Computed values

gaseous hexacarbonylmolybdenum (Mo(CO)6), O atom (bonded to C; one of 6 alike), single molecule in vacuum; all-electron r²SCAN ΔSCF on r²SCAN+rVV10 geometries (remark: its lab check passed, but lacked some of these elements); core-level O 1s binding-energy shift (relative to O bonded to 2 H in gaseous H2O): -0.13 eV
copper dialuminide (CuAl2) (space group I4/mcm), free-standing 3.11 nm thick (110) film, 29 atomic layers, Al termination on both faces, as-cut d_12 = 1.35 Å to the subsurface Al layer, ordered O overlayer on the top face, coverage 4.9 atoms nm⁻²; PBEsol on rescaled r²SCAN geometries (remark: this method missed its lab check on elements' work functions); work function (mean of the top and bottom faces): 4.37 eV
the reaction Al(N(CH3)2)3* + ZrCl4* → Al(N(CH3)2)3Cl* + ZrCl3* on Al-terminated D023-ZrAl3(110); harmonic transition-state theory on r²SCAN+rVV10//rev-vdW-DF2 (remark: the same calculation in rev-vdW-DF2 missed its lab check on barriers); log10 of the forward rate constant in s⁻¹ (200 °C, per site at unit coverages): -2.7; log10 of the forward rate constant in s⁻¹ (300 °C, per site at unit coverages): 0.2; log10 of the forward rate constant in s⁻¹ (400 °C, per site at unit coverages): 2.3; log10 of the backward rate constant in s⁻¹ (300 °C, per site at unit coverages): 9.4
amorphous indium gallium zinc oxide with an atomic ratio of In:Ga:Zn = 2:1:1, O atom (bonded to 3 In; 3.84 Å from the defect) at interstitial H (charge -1; as a hydroxyl; nearest metals In at 2.4 Å, Ga at 2.5 Å, In at 2.8 Å, In at 2.8 Å and In at 3.2 Å); DFT (r2SCAN) (remark: such values missed their lab check; a learned potential made the glass; it may ionize in a larger cell; metals trap two of the electrons, and in HSE06 such forms are almost never as stable as charge +1; includes a lasting rearrangement of the glass); quadrupole coupling C_Q of ¹⁷O: 3.73 MHz; field-gradient asymmetry η: 0.79